First-principles data

1. MnCo2Si (P4/mmm), substitutional As impurity at the Si site, 1 in every 8 substituted: GGA-PBEsol substitution energy 1.33 eV
2. Y3RhPd2Sn3 (P31m), substitutional Bi impurity at the Sn site, 1 in every 9 substituted: LDA (remark: doubtful: it includes the strain energy of another functional's geometry) substitution energy 0.55 eV
3. Ni2AuSn4 (R-3m), substitutional Zn impurity at the Ni site, 1 in every 8 substituted: r²SCAN (remark: doubtful) substitution energy 0.97 eV
4. RbCuO (I4/mmm), substitutional Zn impurity at the Cu site, 1 in every 12 substituted: GGA-PBEsol substitution energy 0.60 eV
5. Pt7In (Fm-3m), substitutional Ga impurity at the In site, 1 in every 8 substituted: HSE06 substitution energy -0.26 eV
6. TiMo3S2Se6 (Cm), N substituting for S (next to 3 Mo), 1 in 4: r2SCAN+SOC (remark: doubtful: it includes the strain energy of another functional's geometry) substitution energy 1.80 eV
7. NiAgCu2 (P4/mmm), substitutional Au impurity at the Ni site, 1 in every 8 substituted: r2SCAN+rVV10 substitution energy -0.24 eV
8. LiZn2GaSe4 (I-42m), substitutional Sn impurity at the Ga site, 1 in every 4 substituted: N12 (remark: doubtful: it includes the strain energy of another functional's geometry) substitution energy 1.43 eV
9. chalcopyrite CdSnAs2 (I-42d), substitutional Y impurity at the Cd site, 1 in every 8 substituted: LDA (remark: doubtful: it includes the strain energy of another functional's geometry) substitution energy -0.94 eV
10. AgGaO2 (Pna21), substitutional Zn impurity at the Ga site, 1 in every 8 substituted: r²SCAN (remark: doubtful) substitution energy 2.72 eV
11. MnCo2Sn (Fm-3m), Pd substituting for Mn, 1 in 8: GGA-PBEsol substitution energy 0.44 eV
12. CaNiAsN (P4/nmm), substitutional Ti impurity at the Ca site, 1 in every 8 substituted: HSE06 substitution energy 0.24 eV
13. Mn3Ni (Fmmm), substitutional Al impurity at the Ni site, 1 in every 8 substituted: r²SCAN (remark: doubtful) substitution energy 2.00 eV
14. La3Te4 (I-43d), substitutional Cl impurity at the Te site, 1 in every 16 substituted: r²SCAN substitution energy -0.51 eV
15. Mg2YAg (Cmcm), substitutional Ti impurity at the Y site, 1 in every 8 substituted: GGA-PBEsol substitution energy 1.77 eV
16. Pd2Ge (I4/mmm), substitutional Bi impurity at the Ge site, 1 in every 8 substituted: AM05 (remark: doubtful: it includes the strain energy of another functional's geometry) substitution energy 1.57 eV